Calculations on NbMoS3Se (Cm) with HSE06+D3(BJ) yield a calculated band gap of 0.00 eV.